Simulation summary

Q: What does PBEsol give for the band of the O-H stretch of hydrogen-bonded OH bonded to Hf and Si (one mode per cell) at the reacting site before the step O-HfI3* + H2O → O-HfI2(OH)* + HI (earlier: HfI4 binds at O-H and loses I as HI) on α-cristobalite SiO2(101) with 4.9 single silanols per nm² (1.6 nm² cell)?
A: The average interatomic distance in the bonds that stretch is 1.002 Å.

Q: What does PBEsol give for the band of the antisymmetric W-F stretch of F bonded to Ru and W (the lower in wavenumber of 2 such; one mode per cell) at the reacting site after the step WF6 → WF5* + F* on bare ruthenium (0001) substrate (cell area 1.0 nm²) (remark: the product may have lower forms)?
A: The average interatomic distance in the bonds that stretch is 2.019 Å.

Task: estimate the r2SCAN+rVV10 result for the band of the antisymmetric N-H stretch of hydrogen-bonded NH2 bonded to Si (one mode per cell) at the reacting site after the step N-H* + Hf(NMe2)4 → N-Hf(NMe2)3* + HNMe2 on a-Si3N4 surface model with NH2 and NH terminations (areal densities of 4.3 and 4.3 nm⁻², respectively) (cell area 1.2 nm²) (remark: one small patch, and a learned potential made the glass; the product may have lower forms).
Answer: average interatomic distance in the bonds that stretch 1.008 Å, Cartesian interatomic force constant along the bond 42.9 eV/Å² and hydrogen-bonded H···N separation 2.17 Å

Task: estimate the rev-vdW-DF2 result for the band of the Si-O stretch of O bonded to Mo and Si (mixed with the Mo-O stretch of O bonded to Mo and Si; one mode per cell) at the reacting site before the step O-H* + O-MoO2Cl* → (O)2MoO2* + HCl (earlier: MoO2Cl2 binds at O-H and loses Cl as HCl) on 2×1-reconstructed (100) face of silicon with each row consisting of identically oriented OH–Si–Si–H dimers (cell area 1.2 nm²).
Answer: average interatomic distance in the bonds that stretch 1.716 Å

Task: estimate the r2SCAN+rVV10 result for the band of the Zn-O stretch of O bonded to Ga, In and Zn (mixed with the In-O stretch of O bonded to Ga, In and Zn; skeletal bend at Ga bonded to five O; one mode per cell) at the reacting site after the step O-H* + ZnEt2 → O-ZnEt* + C2H6 on amorphous InGaZnO4 slab bearing 6.9 OH per square nanometer of surface (cell area 1.2 nm²) (remark: one small patch, and a learned potential made the glass; the product may have lower forms).
Answer: average interatomic distance in the bonds that stretch 1.874 Å

Task: estimate the r2SCAN+rVV10 result for the band of the N-C stretch of CH2 bonded to C and N (2 modes per cell) at the reacting site after the step Hf(NEtMe)4 → Hf(NEtMe)3* + NEtMe* on bare Ge(100), with buckled dimers (p(2×2)) (1.3 nm² cell) (remark: the product may have lower forms).
Answer: average interatomic distance in the bonds that stretch 1.490 Å, Cartesian interatomic force constant along the bond 14.5 eV/Å² and proportion of the band due to the named motion 48 %

Task: estimate the rev-vdW-DF2 result for the band of the symmetric Mo-C stretch of CH bonded to two C and Mo (mixed with the symmetric Mo-C stretch of CH bonded to two C and two Mo; one mode per cell) at the reacting site after the step C5H5* → C5H4* + H* (earlier: Cp is adsorbed alone) on bare molybdenum (110) substrate (cell area 1.1 nm²) (remark: the product may have lower forms).
Answer: average interatomic distance in the bonds that stretch 2.323 Å

Task: estimate the PBEsol result for the band of the antisymmetric Ru-C stretch of CH bonded to two C and Ru (one mode per cell) at the reacting site after the step O-H* + Ru(EtCp)(dmpd) → O-Ru(EtCp)* + Hdmpd (dmpd = 2,4-dimethylpentadienyl) on hydroxylated monoclinic HfO2(-111), with 2.3 terminal OH and 2.3 bridging OH per nm² (1.3 nm² cell) (remark: the product may have lower forms).
Answer: average interatomic distance in the bonds that stretch 2.125 Å

Q: What does PBEsol give for the band of the C-H stretch of CH3 bonded to N (the lower in wavenumber of 2 such; 2 modes per cell) at the reacting site before the step SiMe3* → SiMe2* + Me* (earlier: SiMe3(NMe2) dissociates at its bond to NMe2) on bare Ir(111) (1.0 nm² cell)?
A: The average interatomic distance in the bonds that stretch is 1.122 Å.

Task: estimate the rev-vdW-DF2 result for the band of the O-H stretch of hydrogen-bonded OH bonded to Hf and Si (the lower in wavenumber of 2 such; one mode per cell) at the reacting site after the step O-H* + Hf(NMe2)4 → O-Hf(NMe2)3* + HNMe2 on 4H-SiC(0001), with one OH on each top Si atom (1.0 nm² cell) (remark: an idealized termination; the product may have lower forms).
Answer: average interatomic distance in the bonds that stretch 0.999 Å